Calculated properties

Calculations on gas-phase elimination of atomic fluorine from WOF2⁺ yielding WOF⁺ with ωB97M-V//ωB97X-D3(BJ) (remark: not checked against measurements) yield a dissociation energy (T = 0 K) of 5.67 eV.

With DFT-LDA, we obtain for zinc blende GaN doped with Ge on 12.5% of cation sites, charge-compensated by cation vacancies on 4.17% of cation sites (no applied stress, one SQS realization with cell contents Ga40Ge6N48) (remark: not checked against measurements) an energy relative to the wurtzite phase of 15.6 meV per formula unit.

With r2SCAN meta-GGA, we obtain for a Ga atom (bonded to 4 O; 2.81 Å from the defect) at interstitial H (charge +1; as a hydroxyl; nearest metals Zn at 2.3 Å, Zn at 2.6 Å, Zn at 2.6 Å, Zn at 2.7 Å and Ga at 2.8 Å) in amorphous InGaZnO4 (remark: not checked against measurements; a learned potential made the glass; without the cell's charged background, about 0.2 eV higher per unit of positive charge; with the core hole its sign may differ) a Ga 1s BE shift (initial state only) vs. mean Ga BE of the defect-free film of -0.07 eV and an initial-state chemical shift of the Ga 1s XPS binding energy from the same atom's defect-free value of 0.07 eV.

With r2SCAN meta-GGA, we obtain for (30-34)/(30-34) symmetric tilt interface with common [1-210] axis between two grains of hcp Ru a distance from the centre of the largest interstitial void to the nearest atomic nucleus of 2.23 Å.